Computed values

formula  space group  case  theory  remark  result
orthorhombic barium zirconium titanium oxide (Ba3ZrTi2O9)  Amm2, No. 38  biaxial ε_∥ = +1%, (100) plane  PET-MAD-S 1.6+D3(BJ) (machine-learned potential)  -  energy relative to the unstrained cell 1.785 meV/atom; mean in-plane stress, positive in tension 2.001 GPa
BiSbSeTe2  -  two-dimensional crystal, biaxial strain ε_∥ = +1%  RPBE  -  energy relative to the unstrained cell 1.413 meV/atom; mean in-plane stress, positive in tension 0.705 N/m
rhombohedral As2Ge2STe4  R3m, No. 160  biaxial ε_∥ = +1%, (0001) plane  rev-vdW-DF2  -  energy relative to the unstrained cell 1.467 meV/atom; mean in-plane stress, positive in tension 0.896 GPa
orthorhombic HfSi8Ti3W3Zr  Pmm2, No. 25  biaxial ε_∥ = +1.2%, (001) plane  PBE  doubtful  energy relative to the unstrained cell 4.012 meV/atom